{"formula": "aqueous species Sn(HPO₄)(OH)(H₂O)⁻", "case": "trigonal pyramidal, singlet, ligand bound by 1 phosphoryl O, protonated at phosphoryl O; ligand, in any protonation state: phosphate", "xc": "B3LYP-D4/C-PCM with 12 explicit outer waters", "average distance from tin to the bound phosphoryl oxygen [Å]": 2.172, "mean Sn–OH bond distance [Å]": 2.120, "average tin–water bond length [Å]": 2.345, "H-bond count with outer waters (solute as donor)": 2, "number of H-bonds accepted by the solute from the outer waters": 8}